First-principles data

DD-RSH-CAM gives gallium-site lead in ZnInGaO4 (indium gallium zinc oxide) (R3m, no. 160) (remark: a lower state may be missing; a further charge may be stable; this method missed its lab check) a most positive thermodynamically stable charge state of 1 e and a lowest stable charge state q of -1 e.
HSE06 gives molybdenum-site indium in 3R-molybdenum disulfide (remark: not checked against measurements) a most positive thermodynamically stable charge state of 0.00 e.
DD-RSH-CAM predicts that the nickel interstitial in diamond-cubic germanium (Fd-3m, no. 227) (remark: a lower state may be missing; a further charge may be stable; this method missed its lab check) has a most positive thermodynamically stable charge state of 1 e and a lowest stable charge state q of 0.00 e.
r2SCAN with HSE06 band edges gives silicon-site tin in sinoite (disilicon dinitride oxide) a most positive thermodynamically stable charge state of 0.00 e and a lowest stable charge state q of -2 e.
DD-RSH-CAM predicts that the zinc interstitial in tetragonal lead titanate (remark: a lower state may be missing; a further charge may be stable; this method missed its lab check) has a most positive thermodynamically stable charge state of 2 e and a lowest stable charge state q of 0.00 e.
r2SCAN with HSE06 band edges gives gallium-site sodium in beta-gallium oxide (on the 4i site with 6 O neighbours at a mean 1.99 Å) (remark: a further charge may be stable) a most positive thermodynamically stable charge state of 0.00 e and a lowest stable charge state q of -2 e.
HSE06 gives carbon-site indium in 4H-silicon carbide (on the 2b site with 4 Si neighbours at a mean 1.88 Å) (remark: a charge may not be stable; not checked against measurements) a most positive thermodynamically stable charge state of 4 e.
r2SCAN with HSE06 band edges predicts that aluminum-site zirconium in YAl3N4 (Cm, no. 8) (an ordered alloy, on the 2a site with 4 N neighbours at a mean 1.95 Å) (remark: a further charge may be stable; this method missed its lab check) has a most positive thermodynamically stable charge state of 1 e and a lowest stable charge state q of 0.00 e.
HSE06 gives aluminum atom replacing molybdenum in a free-standing 2H-MoTe2 monolayer (remark: a charge is only barely stable) a maximum stable defect charge q_max of 1 e and a minimum stable defect charge q_min of -2 e.
HSE06 predicts that the tungsten interstitial in ordered In0.75Al0.25As (P-43m, no. 215) (an ordered alloy) (remark: a lower state may be missing; a further charge may be stable; this method missed its lab check) has a most positive thermodynamically stable charge state of 3 e and a lowest stable charge state q of 0.00 e.
HSE06 predicts that La on Al's site in wurtzite AlN (P63mc) has a most positive thermodynamically stable charge state of 1 e and a lowest stable charge state q of 0.00 e.
r2SCAN with HSE06 band edges predicts that the phosphorus interstitial in zinc-blende Ge0.5Si0.5 (remark: a lower state may be missing) has a most positive thermodynamically stable charge state of 1 e and a lowest stable charge state q of -1 e.
DD-RSH-CAM gives lithium-site chromium in ferroelectric lithium niobate (R3c, no. 161) (remark: a further charge may be stable; this method missed its lab check) a most positive thermodynamically stable charge state of 4 e and a lowest stable charge state q of 0.00 e.
HSE06 predicts that oxygen-site hydrogen in monoclinic hafnium oxide (P2_1/c, no. 14) (on the 4e site with 3 Hf + 1 O neighbours at a mean 2.19 Å) (remark: this method missed its lab check) has a most positive thermodynamically stable charge state of 1 e and a lowest stable charge state q of -1 e.
r2SCAN with HSE06 band edges gives Si on As's site in cubic BAs (F-43m) (remark: this method missed its lab check) a most positive thermodynamically stable charge state of 0.00 e and a lowest stable charge state q of -1 e.
HSE06 predicts that gallium-site ruthenium in ZB gallium arsenide has a most positive thermodynamically stable charge state of 1 e.
r2SCAN with HSE06 band edges predicts that indium-site zinc in ordered In0.125Al0.875N (Cm, no. 8) (an ordered alloy) (remark: a further charge may be stable; this method missed its lab check) has a most positive thermodynamically stable charge state of 0.00 e and a lowest stable charge state q of -1 e.
HSE06 predicts that the cobalt interstitial in cubic indium phosphide (F-43m, no. 216) (remark: a lower state may be missing; a further charge may be stable; this method missed its lab check) has a most positive thermodynamically stable charge state of 2 e and a lowest stable charge state q of 0.00 e.
HSE06 predicts that the molybdenum interstitial in BN (boron nitride) (F-43m, no. 216) (remark: a lower state may be missing; this method missed its lab check) has a most positive thermodynamically stable charge state of 3 e and a lowest stable charge state q of -2 e.
HSE06 predicts that zirconium-site germanium in monoclinic zirconia (remark: the carriers may be the host's own; a charge may not be stable) has a most positive thermodynamically stable charge state of 2 e.
HSE06 predicts that P on Ge's site in cristobalite-like GeSe2 (I-42d) (remark: a further charge may be stable; this method missed its lab check) has a most positive thermodynamically stable charge state of 1 e and a lowest stable charge state q of -1 e.
HSE06 gives the molybdenum interstitial in tetragonal barium titanate (remark: the perfect host is probably unstable at 0 K; a lower state may be missing; a further charge may be stable; this method missed its lab check) a most positive thermodynamically stable charge state of 6 e and a lowest stable charge state q of 0.00 e.
HSE06 gives the silicon interstitial in zinc-blende gallium phosphide (remark: a lower state may be missing; a charge may not be stable; a further charge may be stable; this method missed its lab check) a most positive thermodynamically stable charge state of 2 e.
r2SCAN+rVV10 with HSE06 band edges gives Zn on Ge's site in α-GeSe (Pnma) (remark: a charge may not be stable) a most positive thermodynamically stable charge state of 0.00 e and a lowest stable charge state q of -2 e.
HSE06 gives Ta on Y's site in YAG (Y3Al5O12) (Ia-3d) a most positive thermodynamically stable charge state of 2 e.
r2SCAN with HSE06 band edges gives a substitutional hafnium impurity in silicon-I (remark: a charge may not be stable) a most positive thermodynamically stable charge state of 2 e.
HSE06 predicts that the chlorine interstitial in alpha-bismuth telluride (remark: a lower state may be missing; this method missed its lab check) has a most positive thermodynamically stable charge state of 1 e and a lowest stable charge state q of -1 e.
HSE06 gives boron-site molybdenum in Al7BN8 (Cm, no. 8) (an ordered alloy) a most positive thermodynamically stable charge state of 3 e.
r2SCAN with HSE06 band edges gives arsenic-site hydrogen in CuAu-ordered Ga0.5Al0.5As (P-4m2, no. 115) (an ordered alloy) (remark: a further charge may be stable) a most positive thermodynamically stable charge state of 2 e and a lowest stable charge state q of -2 e.
DD-RSH-CAM predicts that P on Al's site in ScAl7N8 (Cm) (an ordered alloy, on the 2a site with 4 N neighbours at a mean 1.91 Å) has a most positive thermodynamically stable charge state of 2 e.
HSE06 gives Cr on Zn's site in wurtzite ZnO (P63mc) (remark: a further charge may be stable; this method missed its lab check) a most positive thermodynamically stable charge state of 2 e and a lowest stable charge state q of 0.00 e.
r2SCAN with HSE06 band edges predicts that the tantalum interstitial in ordered Hf0.5Zr0.5O2 (P-1, no. 2) (an ordered alloy) (remark: a lower state may be missing; a further charge may be stable) has a most positive thermodynamically stable charge state of 5 e and a lowest stable charge state q of 0.00 e.